At the DFT-PBEsol level, ordered ZnSe₀.₆Te₀.₄ [R3m, No. 160] shows a θ_D from elastic constants of 250.0 K.
According to MACE-MPA-0 (machine-learned potential), Mn₆AlGa₂Si₃ [Immm, No. 71] has a θ_D from elastic constants of 442.5 K.
According to DFT-PBEsol, ordered Na₀.₅Li₀.₅BeP [P-3m1, No. 164] has a θ_D from elastic constants of 612.6 K.
At the DFT-PBEsol level, TaMo₃Ni₂ [Fmm2, No. 42] shows a θ_D from elastic constants of 432.0 K.
According to DFT-PBEsol, BaAl₂ZrO₆ [P-3m1, No. 164] has a θ_D from elastic constants of 465.1 K.
At the DFT (LDA) level, ordered LiBa₀.₅Ca₀.₅As [P-3m1, No. 164] shows a θ_D from elastic constants of 340.9 K.
At the DFT-PBEsol level, Nb₂Mo₄IrAl [Pm, No. 6] shows a θ_D from elastic constants of 405.0 K.
According to DFT-PBEsol, MoAs [P-6m2] has a θ_D from elastic constants of 474.2 K.
At the DFT-PBEsol level, Y₅LiS₈ [I-4, No. 82] shows a θ_D from elastic constants of 396.2 K.
According to DFT-PBEsol, ordered Ba₂AsCl₀.₅Br₀.₅ [P2/m, No. 10] has a θ_D from elastic constants of 183.9 K.
At the DFT-PBEsol level, LiBSiS₄ [I-4, No. 82] shows a θ_D from elastic constants of 417.3 K.
According to SevenNet-0+D3(BJ) (machine-learned potential), K₂ScSbS₄ [P2/m, No. 10] has a θ_D from elastic constants of 289.2 K.
According to DFT-PBEsol, In3NPAs [Imm2] has a θ_D from elastic constants of 272.4 K.
According to DFT-PBEsol, YAlN₂ [P3m1, No. 156] has a θ_D from elastic constants of 441.1 K.
According to PET-MAD-S 1.6 (machine-learned potential), MgCd3Pd6Si2 [R3m] has a θ_D from elastic constants of 307.8 K.
At the DFT-PBEsol level, CaPdAlGe [R3m, No. 160] shows a θ_D from elastic constants of 321.1 K.